First-principles data

* Sr3HfV2O9 (P-3m1, trigonal), bismuth-for-vanadium substitution, site fraction 1/4: LDA density of states within about 0.4 eV of the Fermi level 0.214 states/eV per atom, spin polarisation near the Fermi level 8.58 %, net spin moment of the cell 0.997 μB, largest spin moment on one atom 0.454 μB
* LaGa3 (P6_3/mmc, hexagonal), lead-for-gallium substitution, site fraction 1/18: r2SCAN density of states within about 0.4 eV of the Fermi level 0.284 states/eV per atom
* YRu4Sn6 (I-42m, tetragonal), indium-for-tin substitution (site 1 of 2), site fraction 1/18: r2SCAN+D3(BJ) density of states within about 0.4 eV of the Fermi level 0.620 states/eV per atom
* μ-Ta6Co7: optPBE-vdW density of states within about 0.4 eV of the Fermi level 1.178 states/eV per atom
* LaPtAl (Pnma, orthorhombic), zinc-for-platinum substitution, site fraction 1/8: HSE06 density of states within about 0.4 eV of the Fermi level 0.471 states/eV per atom
* Mg2Ir5B2Ge (P4/mbm, tetragonal), gallium-for-germanium substitution, site fraction 1/4: PBEsol density of states within about 0.4 eV of the Fermi level 0.180 states/eV per atom
* MnNi6Ga (P-6m2): r2SCAN density of states within about 0.4 eV of the Fermi level 0.730 states/eV per atom, spin polarisation near the Fermi level -43.65 %, largest spin moment on one atom 3.684 μB
* A15 Cr3Ir, ruthenium-for-chromium substitution, site fraction 1/24: MS-B86bl density of states within about 0.4 eV of the Fermi level 1.245 states/eV per atom
* Ni7PtAl4 (Pm, monoclinic): vdW-DF2 density of states within about 0.4 eV of the Fermi level 0.568 states/eV per atom
* TaPtSSe3 (P3m1), neutral Se-on-S antisite, 24-atom cell: HSE06+D3(BJ) density of states within about 0.4 eV of the Fermi level 0.238 states/eV per atom
* Mg2RhIn3 (Pmma, orthorhombic), neutral indium monovacancy (8-fold site), supercell of 24 atoms: v2-sregTM density of states within about 0.4 eV of the Fermi level 0.427 states/eV per atom
* MgIn8 (I4/mmm, tetragonal), copper-for-magnesium substitution, site fraction 1/4: r2SCAN+D3(BJ)-ATM density of states within about 0.4 eV of the Fermi level 0.423 states/eV per atom
* TiRhAl5 (P4/mmm, tetragonal): HSE06 density of states within about 0.4 eV of the Fermi level 0.284 states/eV per atom
* Cu5Ge (R32, rhombohedral), zinc-for-germanium substitution, site fraction 1/4: BEEF-vdW density of states within about 0.4 eV of the Fermi level 0.287 states/eV per atom
* Ge2Si2C (Imm2, orthorhombic), aluminum-for-silicon substitution (site 1 of 4), site fraction 1/20: PBEsol (remark: doubtful: it relaxed to a cell whose proportions differ from the given one's by over 8%) density of states within about 0.4 eV of the Fermi level 0.139 states/eV per atom
* Ni3C (P6_322, hexagonal), neutral carbon interstitial, supercell of 24 atoms: PBEsol density of states within about 0.4 eV of the Fermi level 0.533 states/eV per atom
* MnCoAl12 (Amm2), neutral Al vacancy (next to 10 Al and 1 Co), 28-atom cell: HSE06 density of states within about 0.4 eV of the Fermi level 0.215 states/eV per atom
* Ru2NiCu (P4/mmm, tetragonal), lithium-for-copper substitution, site fraction 1/9: HSE06 density of states within about 0.4 eV of the Fermi level 0.770 states/eV per atom
* LaGa6Al (P4/mmm), Ni substituting for Al, 1 in 4: PBEsol density of states within about 0.4 eV of the Fermi level 0.365 states/eV per atom
* Mg4La2AuAg (Amm2, orthorhombic), tin-for-magnesium substitution (next to 2 Ag, 1 Au, 5 La and 4 Mg), site fraction 1/16: HSE06 density of states within about 0.4 eV of the Fermi level 0.516 states/eV per atom
* MgY2ZnCd3 (Cm): PBEsol density of states within about 0.4 eV of the Fermi level 0.615 states/eV per atom, shear modulus (Hill average) 27.63 GPa, Young's modulus (Hill average) 72.49 GPa, highest zone-centre vibration of the computed cell 271.6 cm⁻¹, energy of mixing from MgY2Zn4 and MgY2Cd4 in the C2/m structure 4.475 meV/atom, Poisson's ratio (Hill average) 0.312
* γ′-TaCo3: LDA density of states within about 0.4 eV of the Fermi level 1.134 states/eV per atom
* tetragonal spinel NiCr2O4, iron-for-nickel substitution, site fraction 1/4: r2SCAN density of states within about 0.4 eV of the Fermi level 0.203 states/eV per atom, spin polarisation near the Fermi level -94.14 %, net spin moment of the cell 34 μB, largest spin moment on one atom 3.664 μB
* YbNi2Ge2 (I4/mmm, tetragonal), neutral interstitial boron atom, supercell of 25 atoms: MS-B86bl density of states within about 0.4 eV of the Fermi level 0.579 states/eV per atom